First-principles data

## Na3As-type Na3P
DFT-HSE06 results
calculated bandgap energy: 1.10 eV

## orthorhombic RuY3 (space group Pnma)
DFT-r2SCAN results
calculated bandgap energy: 0.00 eV

## tetragonal Al2Ni5Ti (space group I4/mmm)
DFT-r2SCAN results
calculated bandgap energy: 0.00 eV

## PdAuSb (space group I4mm)
DFT-HSE06 results
calculated bandgap energy: 0.00 eV

## monoclinic RhGaCa2O6 (space group P21/c)
DFT-HSE06 results
calculated bandgap energy: 0.65 eV

## trigonal Nb2ZnSr3O9 (space group P-3m1)
DFT-HSE06 results
calculated bandgap energy: 4.35 eV

## rhombohedral PuCr4Se8 (space group R-3m)
DFT-HSE06 results
calculated bandgap energy: 0.00 eV

## tetragonal BiSrCs (space group P4/nmm)
DFT-HSE06 results
calculated bandgap energy: 1.40 eV